First-principles data

FeNb₅ (space group P4/mmm)
functional: DFT-r2SCAN
density of states within about 0.2 eV of the Fermi energy: 0.996 states/eV per atom
spin polarization P close to the Fermi level: 8.63 %
largest atomic spin magnetic moment: 2.068 μB

Hf₆RhRu (space group I4/mmm)
functional: PET-OMat-S (machine-learned potential)
remark: without LO-TO splitting
highest optical phonon frequency at Γ: 154 cm-1

NiPtGe2 (space group P21/m)
functional: DFT-HSE06
calculated bandgap: 0.00 eV

SiBi4Te7 (space group P-3m1)
functional: r2SCAN+rVV10
CBM effective mass: 0.15 mₑ

CoEuZn₃ (space group Pm3̄m)
functional: rev-vdW-DF2+U+SOC
net spin moment: 1.41 μB/atom

Pd₈Sc (space group I4/mmm)
functional: LDA (VWN)
density of states within about 0.2 eV of the Fermi energy: 1.105 states/eV per atom

Cl₆LiOs (space group R3̄)
functional: WC
volume per atom: 21.6 Å³/atom

CeCu₂Pb₂ (space group I4/mmm)
functional: DFT-HSE06
spin polarization P close to the Fermi level: -1.27 %
largest atomic spin magnetic moment: 1.016 μB

AgY₂ (space group P6̄2m), at a pressure of 2 GPa
functional: DFT-r2SCAN
a-axis length: 7.503 Å
lattice parameter c: 4.923 Å
ρ_calc: 5.931 g/cm³
average nearest-neighbor distance: 2.912 Å
minimum first-shell distance around Y: 2.804 Å
first-shell Y bond distance (max.): 3.945 Å

Ca2MgO2I2 (space group C2/m)
functional: SevenNet-0 (machine-learned potential)
remark: without LO-TO splitting
highest optical phonon frequency at Γ: 589 cm-1

BaYTi2O6 (space group P4/mmm)
functional: rSCAN
density of states within about 0.2 eV of the Fermi energy: 0.270 states/eV per atom

C₁₀H₄Cl₂N₂S (space group P1̄), at a pressure of 1.5 GPa
functional: GW (G0W0@r2SCAN)
calculated min. direct gap: 3.154 eV

Ba2PtCu (space group R3m), -1.5% biaxial strain in the (0001) plane
functional: r2SCAN+SOC
density of states within about 0.2 eV of the Fermi energy: 0.889 states/eV per atom
mean Fermi velocity ⟨v_F⟩: 3.067 10⁵ m/s
total energy per atom referenced to zero strain: 4.178 meV/atom
average of the two in-plane principal stresses (tension taken as positive): -1.170 GPa

Zr3Ga (space group Pm-3m)
functional: DFT-HSE06
density of states within about 0.2 eV of the Fermi energy: 0.579 states/eV per atom
mean Fermi velocity ⟨v_F⟩: 4.540 10⁵ m/s

AlLa₂MnO₆ (space group P4/mmm)
functional: MACE-MPA-0 (machine-learned potential)
remark: without LO-TO splitting
highest optical phonon frequency at Γ: 596 cm-1

Cr₅Ta (space group Cmmm), with the lattice vectors of VCr₅
functional: DFT-PBEsol
calculated bandgap: 0.00 eV

Ga2InNAs2 (space group P3m1)
functional: DFT-r2SCAN
volume per atom: 20.5 Å³/atom

CsF₂I (space group P6₃/mmc)
functional: WC
formation enthalpy: -1.95 eV/atom

Cl₄I₂K₂Te (space group I4/m)
functional: DFT-r2SCAN
calculated bandgap: 2.19 eV

CaGePd (space group P2₁/c)
functional: AM05
remark: doubtful: it includes the strain energy of another functional's geometry
formation enthalpy: -0.79 eV/atom

Mg2Ni2Al (space group Immm)
functional: revTPSS
density of states within about 0.2 eV of the Fermi energy: 0.441 states/eV per atom

C₁₆H₂₀S₂ (space group P1̄)
functional: r2SCAN+D3(BJ)
remark: doubtful
CBM effective mass: 2.71 mₑ

Al₇NiPt₄Rh₂ (space group C2/m)
functional: r2SCAN+rVV10
remark: doubtful: it includes the strain energy of another functional's geometry
formation enthalpy: -0.98 eV/atom

FeNi4Zn3 (space group P4/mmm)
functional: SevenNet-l3i5 (machine-learned potential)
remark: without LO-TO splitting
highest optical phonon frequency at Γ: 261 cm-1

defect chalcopyrite Al₂CdTe₄
functional: DFT (LDA)
volume per atom: 31.0 Å³/atom

V2Sn3S10 (space group C2/m)
functional: PBEsol+DMFT
largest long-lived d-shell local moment in the paramagnetic state: 0.584 μB
maximum instantaneous local moment of a d shell: 1.832 μB
mass enhancement m*/m: 1.471

Fe₁₂Mn₃Ni (space group Pm3̄m)
functional: DFT-r2SCAN
net spin moment: 2.76 μB/atom

AgGaS₂ (AGS) (space group P3m1), -1.5% strain applied along the [112̄0] axis
functional: DFT-HSE06
a-axis length: 3.751 Å
lattice parameter c: 6.803 Å
ρ_calc: 5.064 g/cm³
average nearest-neighbor distance: 2.402 Å
minimum first-shell distance around Ag: 2.445 Å
first-shell Ag bond distance (max.): 2.773 Å
observed: unstrained AgGaS2 (I-42d): density 4.58 g/cm³

F₂Se₂W (space group Cmcm)
functional: r2SCAN+rVV10
ρ_calc: 5.549 g/cm³
lattice parameter c: 7.812 Å
avg. 1NN shell distance (Se site): 2.243 Å

CrTi₈ (space group I4/mmm)
functional: PBEsol+DMFT
largest long-lived d-shell local moment in the paramagnetic state: 0.344 μB
maximum instantaneous local moment of a d shell: 1.993 μB
mass enhancement m*/m: 1.274

As₂CaO₈Ti (space group C2/m), with the lattice vectors of CaTiP₂O₈
functional: DFT-HSE06
average nearest-neighbor distance: 1.742 Å
average of the 4 shortest interatomic distances from the As site: 1.677 Å

MgSiCo2 (space group Fm-3m)
functional: PET-OMat-S (machine-learned potential)
longitudinal wave velocity of the polycrystalline aggregate: 6.691 km/s
shear sound speed (polycrystalline): 3.674 km/s
Debye characteristic temperature from elastic data: 538.8 K